First-principles data

| Formula | Space group | Case | measured | Method | Remark | Result |
|---|---|---|---|---|---|---|
| hexagonal cadmium telluride | - | starting from the wurtzite structure | CdTe (zincblende, F-43m): bulk modulus = 42 GPa | r2SCAN | - | bulk modulus 40 GPa |
| B4N3P | #25 | - | - | r2SCAN | - | calculated band-gap energy 0.54 eV |
| Li3NaH8N4 | #5 | - | - | PBEsol | - | lowest zone-centre optic mode frequency (negative when imaginary) -51.97 cm^-1 |
| Sb2Se3 (antimony selenide) | - | isolated sheet, +2% in-plane biaxial strain | - | PBE | - | ⟨dNN⟩ 2.698 Å; vertical distance between the top and bottom atoms 5.687 Å; minimum first-shell distance around Sb 2.599 Å; distance from Sb to its farthest first-shell neighbor 3.157 Å |
| AgBiF4 | Cmmm | - | - | PBEsol | - | volume 17.9 Å³/atom |
| NbBiLi2S6 | #148 | - | - | PBE | doubtful: it includes the strain energy of another functional's geometry | ΔHf -0.57 eV/atom |
| Al4ZnMgO8 | #216 | biaxial ε∥ = +2.25%, (001) plane | - | SevenNet-l3i5 (machine-learned potential) | - | total energy per atom referenced to zero strain 7.172 meV atom⁻¹; average in-plane stress (σxx + σyy)/2 (tensile > 0) 5.126 GPa |
| tetragonal hafnium oxide | - | uniaxial strain ε = -2% along [001] | - | PET-OMAD-S (machine-learned potential) | - | total energy per atom referenced to zero strain 3.988 meV atom⁻¹; stress along the uniaxial loading direction (positive for tension) -6.098 GPa |
| SbOBr3 | #12 | - | - | rVV10 | - | ΔHf -0.80 eV/atom |
| Ag3InO2 | #67 | - | - | MACE-MPA-0 (machine-learned potential) | - | volume 19.4 Å³/atom |
| CuCo | #123 | - | - | PBEsol | - | volume 11.0 Å³/atom |
| 3C-silicon carbide | - | +2% biaxial strain in (111), no Poisson relaxation | - | PBE | - | total energy per atom referenced to zero strain 14.24 meV atom⁻¹; average in-plane stress (σxx + σyy)/2 (tensile > 0) 10.68 GPa |
| CuInO | #67 | - | - | PBEsol | doubtful | ΔHf -0.47 eV/atom |
| AlTaAs | #5 | - | - | PET-OMat-S (machine-learned potential) | without LO-TO splitting | highest phonon wavenumber at q = 0 (without LO–TO splitting) 383 cm^-1 |
| TiZrBa2O6 | #123 | - | - | PBE+U | - | electron effective mass m* 0.63 m₀ |
| VCoHfSi2 | #119 | - | - | SevenNet-0 (machine-learned potential) | without LO-TO splitting | highest phonon wavenumber at q = 0 (without LO–TO splitting) 478 cm^-1 |